DFT results

Tb<sub>2</sub>CI<sub>2</sub> (space group P-3m1) by the Bethe-Salpeter equation for an X-ray absorption spectrum (on r²SCAN's bands) => C K-edge XANES first-peak cross section (BSE) 0.90 Mb
Y<sub>2</sub>MnFeO<sub>6</sub> (space group P2<sub>1</sub>/c), start: r²SCAN+U by spin-polarised G0W0 from r²SCAN+U (with r²SCAN+U's spin-orbit coupling added) => lowest unoccupied d level relative to the conduction band minimum from G₀W₀ on top of r²SCAN+U including spin-orbit coupling 0.00 eV
Ti<sub>5</sub>NbMn<sub>4</sub> (space group P4/mmm) by r²SCAN => E<sub>form</sub> -0.1 eV per atom
SnVO<sub>4</sub> (space group Cmmm) by Boltzmann equation in r²SCAN => coherence fraction κ<sub>C</sub>/(κ<sub>P</sub> + κ<sub>C</sub>) at 300 K from r2SCAN BTE calculations 2.52 %, mean phonon Γ/ω (r2SCAN, 300 K) 2.0 %
Nd<sub>3</sub>Mg<sub>4</sub>In<sub>4</sub> (space group Immm) by r²SCAN+rVV10 => calculated density 5.77 g/cm3, E<sub>compound</sub> − E<sub>competing</sub> phases -5 meV/atom, DOS at the Fermi level 0.28 per eV per atom
ZnSc<sub>6</sub>S<sub>4</sub> (space group Cmcm) by anisotropic Eliashberg theory in r²SCAN => anisotropic Eliashberg T<sub>c</sub> (r2SCAN, with any spin-orbit correction) 0.5 K
TiGaAl2 (space group I4/mmm) by isotropic Eliashberg theory in r²SCAN => superconducting critical temperature T<sub>c</sub> (isotropic Migdal–Eliashberg, r2SCAN, with any spin–orbit coupling correction) 0.0 K
CaHg2Te3 (space group Cc) by r²SCAN+rVV10 => shear modulus G 6 GPa, modulus of elasticity in tension 18 GPa
tetragonal double perovskite Sr<sub>2</sub>GaSbO<sub>6</sub> by HSE06 (remark: with a line 88% as strong at 247 cm⁻¹) => position of the strongest IR peak (HSE06) 661 1/cm
VSi<sub>2</sub>O<sub>6</sub> (space group C2/c) by r²SCAN+U => E<sub>form</sub> -2.8 eV per atom
chalcopyrite copper aluminum ditelluride by AMSET without the carriers' screening of phonons (r²SCAN's bands fitted to HSE06's, with spin-orbit coupling) => fraction of electron scattering due to polar phonons in the pure crystal at 600 K 90 %, n-type power factor anisotropy at 600 K (AMSET, best-axis peak over worst-axis value at the same doping) 1.4, maximum n-type power factor along the best axis at 600 K (AMSET) 46.7 μW/(cm K²), electrical conductivity at an electron concentration of 10¹⁹ cm⁻³ and 600 K (AMSET) 87 S/cm, electron mobility at n = 10¹⁹ cm⁻³ and 600 K (AMSET) 54 cm2/V·s
PdAuTe4 (space group P2/m) by G0W0 from r²SCAN => τ<sub>e</sub> at 2 eV (G₀W₀) 3.6 fs, G0W0 electron inelastic scattering length at 2 eV 1.6 nm, G0W0 electron inelastic scattering length at 5 eV 1.9 nm, quasihole lifetime at 2 eV from one-shot GW 7.3 fs, hot-hole inelastic mean free path λ<sub>h</sub> at 2 eV from one-shot GW 3.6 nm